Computed values

At the r²SCAN level, Mo at the (213̄1) twin boundary in hcp Ru (one solute atom per 0.93 nm²) (remark: this method missed its lab check) shows a segregation energy at the most stable site, relative to a substitutional site in bulk Ru (negative = favorable segregation) of -0.33 eV.